According to transition-state theory on optB88-vdW//r2SCAN+rVV10, GaCl3 adsorbed on amorphous HfO2 with 6.7 OH per nm² (1.19 nm² cell) (remark: not checked against measurements; includes a surface proton's move; one patch of a glass that a learned potential made) has an Arrhenius parameter Ea of molecular desorption at 250 °C of 2.10 eV, a log10 of the molecular desorption rate constant in s⁻¹ at 150 °C of -7.7, a log10 of the molecular desorption rate constant in s⁻¹ at 250 °C of -2.9, a log10 of the molecular desorption rate constant in s⁻¹ at 350 °C of 0.3 and a log10 of the molecular desorption rate constant in s⁻¹ at 450 °C of 2.6. According to RPBE//r2SCAN+rVV10, the reaction C4H12NSi* → CH3* + C3H9NSi* at a full inhibitor layer of bis(dimethylamino)dimethylsilane (bound by SiMe2(NMe2)2 → SiC4H12N* + C2H6N*; 1.3 per nm²) on clean (001) surface of C54-TiSi2 (in-plane cell area 1.57 nm²) (remark: r2SCAN+rVV10 missed its lab check on layers' densities and losses; the slab has a lower form) has a reaction barrier of 1.18 eV. At the transition-state theory on r2SCAN+rVV10 level, the reaction Hf(NMe2)4 → C8H23HfN4* + H* (by C-H scission; Hf(NMe2)4 = tetrakis(dimethylamido)hafnium) at a full inhibitor layer of aniline (bound by aniline → C6H6N* + H*; 3.6 per nm²), less one molecule per cell, on bare CoSi2(111), ending in a Si-Co-Si trilayer (1.10 nm² cell, gas at 10 Pa) (remark: not checked against measurements; an unconfirmed saddle; with estimated vibrations) shows a log10 of the frequency factor for reaction of the adsorbed molecule in s⁻¹ at 250 °C of 6.5 and a decadic logarithm of the rate coefficient in s⁻¹ for reaction out of the adsorbed state at 250 °C of -0.8. At the RPBE//r2SCAN+rVV10 level, the reaction MoO2(acac)2 → C10H13MoO6* + H* (by C-H scission, on the surface's metal atoms; MoO2(acac)2 = bis(acetylacetonato)dioxomolybdenum) on clean TiN(100) (in-plane cell area 1.78 nm²) (remark: not checked against measurements) shows a reaction energy from the separated reactants to the adsorbed products of -1.04 eV. According to transition-state theory on rev-vdW-DF2//r2SCAN+rVV10, the reaction [C4H10O3P]* + Ru(tmm)(CO)3 → [C4H10O3P]Ru(tmm)(CO)2* + CO (Ru(tmm)(CO)3 = tricarbonyl(trimethylenemethane)ruthenium) at a full inhibitor layer of butylphosphonic acid (bound by BuPO3H2 + OH* → PC4H10O3* + H2O; 3.4 per nm²), less one molecule per cell, on amorphous MoO3 with 4.1 OH per nm² (a model of molybdenum's native oxide) (1.46 nm² cell, gas at 10 Pa) (remark: not checked against measurements; a structure isn't fully relaxed; from a constrained structure, not a true saddle; its electronic state is in doubt; may be too low, as electrons probably enter the slab's coarsely sampled conduction band; one patch of a glass that a learned potential made; the reference layer relaxed to a lower form; with estimated vibrations) has an activation energy for reaction out of the adsorbed state from the Arrhenius equation at 250 °C of 1.79 eV, a decadic logarithm of the rate coefficient in s⁻¹ for reaction out of the adsorbed state at 250 °C of -4.1, a lg(k_rev/s⁻¹), T = 250 °C of 7.0 and a lg of the reactive collision probability at the surface at 250 °C of -17.4. According to transition-state theory on optB88-vdW//r2SCAN+rVV10, bis(ethylcyclopentadienyl)ruthenium adsorbed on a full inhibitor layer of bis(dimethylamino)dimethylsilane (bound by SiMe2(NMe2)2 + H* → SiC4H12N* + C2H7N; 1.9 per nm²), less one molecule per cell, on disordered RuO2/Ru(0001) with 3.8 OH nm⁻², a stand-in for ruthenium's native oxide (surface cell area 1.57 nm², p = 10 Pa) (remark: not checked against measurements; its electronic state is in doubt; one patch of a glass that a learned potential made; with estimated vibrations) has a lg θeq for molecular adsorption at 250 °C, with no reactions considered of -3.8. According to transition-state theory on r2SCAN+rVV10, the reaction Ru(tmm)(CO)3 → Ru(tmm)(CO)2* + CO* (Ru(tmm)(CO)3 = tricarbonyl(trimethylenemethane)ruthenium) at a full inhibitor layer of iodoethane (bound by EtI → C2H5* + I*; 2.7 per nm²), less one molecule per cell, on clean Cu(111) surface (surface cell area 1.48 nm², p = 10 Pa) (remark: not checked against measurements; the inhibitors move aside, over an unknown barrier; with estimated vibrations) has an activation energy for reaction out of the adsorbed state from the Arrhenius equation at 250 °C of 0.13 eV, a log10 of the frequency factor for reaction of the adsorbed molecule in s⁻¹ at 250 °C of 12.6, a decadic logarithm of the rate coefficient in s⁻¹ for reaction out of the adsorbed state at 250 °C of 11.4 and a lg(k_rev/s⁻¹), T = 250 °C of 7.5. At the r2SCAN+rVV10 level, the reaction Co(CO)3(NO) → Co(CO)3* + NO* at a full inhibitor layer of (dimethylamino)trimethylsilane (bound by SiMe3(NMe2) → SiC5H14N* + ½ H2; 1.9 per nm²) on clean Ru(0001) surface (in-plane cell area 1.57 nm²) (remark: not checked against measurements; from a constrained structure, not a true saddle; the inhibitors move aside, over an unknown barrier; the top may be a constrained point on the way into the layer) shows an apparent barrier (transition state vs. separated reactants) of 0.25 eV and a TS energy on the inhibited surface relative to that on the uninhibited surface, each at its best site of 3.98 eV. At the transition-state theory on HSE06-D3(BJ)//r2SCAN+rVV10 level, the reaction [C4H9S]* + MoO2Cl2 → Cl* + [C4H9S]MoO2Cl at a full inhibitor layer of butanethiol (bound by BuSH + NH2* → C4H9S* + NH3; 3.4 per nm²) on Si(100)-(2×1):NH2,H (one pair per dimer, NH2 confined to one side of the dimer row) (surface cell area 1.18 nm², p = 10 Pa) (remark: not checked against measurements; an unconfirmed saddle; with estimated vibrations) shows an activation energy for reaction out of the adsorbed state from the Arrhenius equation at 400 °C of 1.15 eV, a decadic logarithm of the rate coefficient in s⁻¹ for reaction out of the adsorbed state at 400 °C of 1.7, a lg(k_rev/s⁻¹), T = 400 °C of 3.1 and a lg of the reactive collision probability at the surface at 400 °C of -12.0. At the transition-state theory on r2SCAN+rVV10 level, the reaction MoCl5 → MoCl4* + Cl* at a full inhibitor layer of (dimethylamino)trimethylsilane (bound by SiMe3(NMe2) → SiC3H9* + C2H6N*; 1.1 per nm²), less one molecule per cell, on Mo(110), with half a layer of O in threefold hollows (2×1) (1.82 nm² cell, gas at 10 Pa) (remark: not checked against measurements; an upper limit; other bonds change too; with estimated vibrations) shows a log10 of the site-normalized net reaction rate in s⁻¹ at 250 °C, with competing channels neglected of 4.1, a log10 of the site-normalized net reaction rate in s⁻¹ at 400 °C, with competing channels neglected of 4.1 and a log10 of the site-normalized net reaction rate in s⁻¹ at 550 °C, with competing channels neglected of 4.0. According to r2SCAN+rVV10, the reaction Ru(chd)(CO)2* + H2 → Ru(chd)(CO)2(H2) (which leaves the surface) on non-crystalline Al2O3 (OH coverage 7.2 nm⁻²) carrying the Ru(chd)(CO)2* fragment of Ru(chd)(CO)3 → Ru(chd)(CO)2* + CO (in-plane cell area 1.11 nm²) (remark: one patch of a glass that a learned potential made; the saddle may be that of another motion; the slab has a lower form) has a Bader atomic charge of the O atom taking part in the reaction, at the transition state of -1.40 e and a Bader atomic charge of the Ru atom taking part in the reaction, at the transition state of 0.76 e. According to transition-state theory on optB88-vdW//r2SCAN+rVV10, the reaction C6H15O3Si* + H2 → Si(nPr)(OMe)3 + H* at a full inhibitor layer of trimethoxy(propyl)silane (bound by Si(nPr)(OMe)3 → SiC6H15O3* + ½ H2; 1.8 per nm²) on clean Pt(111) surface (surface cell area 1.67 nm², p = 10 Pa) (remark: r2SCAN+rVV10 missed its lab check on layers' densities and losses; the loss may only thin the layer; the saddle may be that of another motion) has a log10 of the site-normalized net reaction rate in s⁻¹ at 150 °C, with competing channels neglected of -0.3, a log10 of the site-normalized net reaction rate in s⁻¹ at 250 °C, with competing channels neglected of 0.4, a log10 of the site-normalized net reaction rate in s⁻¹ at 350 °C, with competing channels neglected of 0.9 and a log10 of the site-normalized net reaction rate in s⁻¹ at 450 °C, with competing channels neglected of 1.3. According to r2SCAN+rVV10, tetrakis(dimethylamido)hafnium adsorbed on a full inhibitor layer of aniline (bound by aniline + OH* → C6H6N* + H2O; 4.9 per nm²), less one molecule per cell, on ZnO(0001) (wurtzite, hydroxylated, bridging OH 5.6/nm²) (in-plane cell area 1.44 nm²) (remark: the polar slab has an unscreened field) has a smallest separation between an Hf atom of the molecule and an H atom of an inhibitor of 3.20 angstrom, a precursor Hf height above the top non-hydrogen atom of the undisturbed layer of 3.2 angstrom and a Bader charge of the adsorbate of 0.01 e. At the r2SCAN+rVV10 level, the reaction Hf(NMe2)4 → C8H23HfN4* + H* (by C-H scission; Hf(NMe2)4 = tetrakis(dimethylamido)hafnium) at a full inhibitor layer of aniline (bound by aniline → aniline*; 1.3 per nm²) on clean Ir(111) surface (in-plane cell area 1.59 nm²) (remark: an unconfirmed saddle) shows a reacting C-H distance at the transition state of 1.54 angstrom, a reacting H-Ir distance at the transition state of 1.62 angstrom and a reacting C-Ir distance at the transition state of 2.39 angstrom. According to transition-state theory on HSE06-D3(BJ)//r2SCAN+rVV10, the reaction Si-H* + Si3H8 → Si-SiH(SiH3)2* + H2 on Si0.5Ge0.5(100)(2×1) at 1 ML H coverage (one H on each dimer atom) (surface cell area 1.22 nm², p = 10 Pa) (remark: r2SCAN+rVV10 missed its lab check on sticking probabilities; one random arrangement of the alloy; with estimated vibrations) has a log10 of the site-normalized net reaction rate in s⁻¹ at 150 °C, with competing channels neglected of -17.4, a log10 of the site-normalized net reaction rate in s⁻¹ at 250 °C, with competing channels neglected of -14.0, a log10 of the site-normalized net reaction rate in s⁻¹ at 350 °C, with competing channels neglected of -11.7 and a log10 of the site-normalized net reaction rate in s⁻¹ at 450 °C, with competing channels neglected of -10.0. At the r2SCAN+rVV10 level, H2 adsorbed on amorphous TiO2 with 4.1 OH/nm² after O-H* + Mo(cht)(CO)3 → O-Mo(CO)3(cht·H)* (in-plane cell area 1.46 nm²) (remark: not checked against measurements; one patch of a glass that a learned potential made) shows a molecular adsorption energy (negative if bound) of -0.13 eV.